Simulation summary

The band of the O-H stretch of hydrogen-bonded OH bonded to Hf and Si (one mode per cell) at the reacting site before the step O-HfBr3* + H2O → O-HfBr2(OH)* + HBr (earlier: HfBr4 binds at O-H and loses Br as HBr) on OH-terminated α-cristobalite SiO₂(101) with 4.9 single Si-OH groups per nm² (1.6 nm² cell) was studied in rev-vdW-DF2 (remark: such values missed their lab check in r2SCAN+rVV10), where its harm. freq. equals 3368 1/cm. Within r²SCAN, a complex of a carbon interstitial and substitutional tin in diamond cubic Si in Fd3̄m (charge -1, Cs symmetry, local vibrational mode: the highest of 4 found about its light atoms) (remark: the defect has a further local mode, which wasn't calculated) is found to have a harm. freq. of 1035 1/cm, a harmonic frequency calculated in the 64-atom host supercell with one k-point of 1055 1/cm and a harmonic vibrational wavenumber after ¹²C → ¹³C isotopic substitution of the defect's C of 1001 1/cm. Within PBEsol, the band of the rock of CH3 bonded to N (mixed with the antisymmetric deformation of CH3 bonded to N; the highest in wavenumber of 3 such; 2 modes per cell) at the reacting site before the step N-Hf(NH2)(NMe2)2* + NH3 → N-Hf(NH2)2(NMe2)* + HNMe2 (earlier: Hf(NMe2)4 binds at N-H and loses NMe2 as HNMe2, then NH3 replaces the grafted group's NMe2 with NH2, releasing HNMe2) on NH₂/NH-terminated β-Si₃N₄(0001) (6.0 NH₂ nm⁻², 6.0 NH nm⁻²) (1.5 nm² cell) (remark: such values missed their lab check in r2SCAN+rVV10) is found to have a harmonic vibrational frequency (intensity-weighted average) of 1218 1/cm. Within PBEsol at r²SCAN's lattice, Si on Hf's site next to a vacancy of Hf in HfO2 in Pca21 (charge -4, C1 symmetry, local vibrational mode: the highest of 3, mainly a stretch of O-Si) (remark: its lab check passed, but had no case like this) is found to have a harm. freq. of 1025 1/cm. Within rev-vdW-DF2, the band of the C-C stretch of CH bonded to two C and two Ru (mixed with the Ru-C stretch of C bonded to two C and four Ru; bend of CH bonded to two C and two Ru; the lower in wavenumber of 2 such; one mode per cell) at the reacting site after the step RuCp2 → C10H9Ru* + H* (RuCp2 dissociates at a C-H bond of a ring) on adsorbate-free Ru(0001) (1.0 nm² cell) (remark: such values missed their lab check in r2SCAN+rVV10; the product may have lower forms) is found to have a harm. freq. of 913 1/cm. A complex of substitutional carbon and substitutional bismuth in diamond-cubic Ge (at the measured lattice, charge 0, C3v symmetry, local vibrational mode: the 2nd highest of 2) was studied in r²SCAN (remark: the cell may be too small; less sure, as it changed much with one k-point), where its harm. freq. equals 331 1/cm and its harmonic vibrational wavenumber after ¹²C → ¹³C isotopic substitution of the defect's C equals 323 1/cm. Within rev-vdW-DF2, the band of the symmetric Si-Cl stretch of Cl bonded to Si (the 2nd highest in wavenumber of 3 such; one mode per cell) at the reacting site before the step O-Si(SiCl3)Cl2* + H2O → O-Si(SiCl3)Cl(OH)* + HCl (earlier: Si2Cl6 binds at O-H and loses Cl as HCl; SiCl3 = trichlorosilyl) on amorphous InGaZnO₄ surface carrying 6.9 × 10¹⁴ OH/cm² (1.2 nm² cell) (remark: such values missed their lab check in r2SCAN+rVV10; one small patch, and a learned potential made the glass) is found to have a harm. freq. of 437 1/cm. The band of the antisymmetric Al-N stretch of N bonded to three Al and Si (mixed with the Si-C stretch of CH3 bonded to Al and Si; the lower in wavenumber of 2 such; one mode per cell) at the reacting site after the step SiMe3(NMe2) → SiMe3* + NMe2* on clean AlN(101̄0) slab (0.9 nm² cell) was studied in PBEsol (remark: the product may have lower forms), where its harm. freq. equals 591 1/cm.